DFT results

Task: estimate the DFT (r2SCAN) result for a neutral v$_\text{Sr}$ center in cubic perovskite NbSrO$_{3}$ (Pm$\bar{3}$m) (Sr-rich conditions).
Answer: unrelaxed formation energy 2.74 eV and change of net moment 0.0 μB

Task: estimate the DFT (r2SCAN) result for a neutral v$_\text{Pd}$ center in PdBa (Cmcm) (Pd-rich conditions).
Answer: unrelaxed formation energy 1.16 eV

Q: What does DFT (r2SCAN) give for a neutral v$_\text{Al}$ center in AlMoB MAB phase (Cmcm) (Al-rich conditions)?
A: The unrelaxed formation energy is 2.14 eV and the change of net moment is 0.0 μB.

Task: estimate the DFT (r2SCAN) result for a neutral v$_\text{La}$ center in LaB$_{2}$C$_{2}$ (P4/mbm) (La-rich conditions).
Answer: unrelaxed formation energy 3.89 eV

Q: What does DFT (r2SCAN) give for a neutral v$_\text{Ag}$ center in silver chromium disulfide (R3m) (Ag-rich conditions)?
A: The unrelaxed formation energy is 0.79 eV.

Task: estimate the DFT (r2SCAN) result for a neutral v$_\text{S}$ center in calcium thioaluminate (Fddd) (32h site at (0.0, 0.34, 0.5), S-rich conditions).
Answer: unrelaxed formation energy 4.52 eV and change of net moment 0.0 μB

Q: What does DFT (r2SCAN) give for a neutral v$_\text{Rh}$ center in RhYGe$_{2}$ (Immm) (Rh-rich conditions)?
A: The unrelaxed formation energy is 2.77 eV and the change of net moment is 0.0 μB.

Q: What does DFT (r2SCAN) give for a neutral v$_\text{Co}$ center in In$_{2}$CoZr$_{6}$ (P$\bar{6}$2m) (Co-rich conditions)?
A: The unrelaxed formation energy is 1.93 eV and the change of net moment is -1 μB.

Task: estimate the DFT (r2SCAN) result for a neutral v$_\text{Zn}$ center in β-zinc diphosphide (lattice site 4e, (x, y, z) = (0.08, 0.25, 0.39), at the Zn-rich chemical potential).
Answer: unrelaxed formation energy 2.99 eV and change of net moment 0.0 μB

Task: estimate the DFT (r2SCAN) result for a neutral v$_\text{Al}$ center in Al$_{2}$Pt$_{3}$Sr (P6/mmm) (Al-rich conditions).
Answer: unrelaxed formation energy 2.61 eV and change of net moment 0.0 μB

Q: What does DFT (r2SCAN) give for a neutral v$_\text{La}$ center in Ru$_{3}$LaSi$_{2}$ (P6/mmm) (La-rich conditions)?
A: The unrelaxed formation energy is 5.31 eV and the change of net moment is 0.0 μB.

Task: estimate the DFT (r2SCAN) result for a neutral v$_\text{Ru}$ center in Ru$_{2}$MgO$_{6}$ (P4$_{2}$/mnm) (Ru-rich conditions).
Answer: unrelaxed formation energy 10.34 eV